Simulation summary

Sr2Pt3GaSi4 in C222; r²SCAN; a-axis length: 6.032 Å; lattice parameter b: 6.052 Å; c: 10.14 Å
LaAuSn in F-43m, (110) face, 4.9 Å thin film; TASK; EA: 2.34 eV
ordered Mg0.2Hg0.8Te in Cm, point defect In_Hg (site 3 of 4), 1 out of 12; r²SCAN (remark: doubtful); energy of substitution: -0.23 eV
In3Al2P5 in Cm, neutral In vacancy (site 2 of 3), 30-atom cell; LDA (remark: doubtful: the moment doesn't fit the electron count, so bands are partly filled on this k-mesh); cell spin magnetic moment: 1.746 μB; highest spin magnetic moment among all atomic sites: 0.529 μB
Ag2In2TeSe3 in C2; r²SCAN; mean separation ⟨d⟩ between tellurium and its 4 closest neighbors: 2.784 Å; mean separation ⟨d⟩ between selenium and its 4 closest neighbors: 2.643 Å
anti-CdI2-type Ti2O, point defect H_O, 1 out of 9; r²SCAN; electronic DOS in a window of about ±0.4 eV centered on the Fermi energy: 0.464 states/eV per atom
Ag5Cu3 in C2/m; GGA-PBEsol; volume per atom: 14.7 Å3/atom
CsRbH2Cl4 in I422, (100) face, 14.3 Å thin film; SG4; computed energy gap: 5.27 eV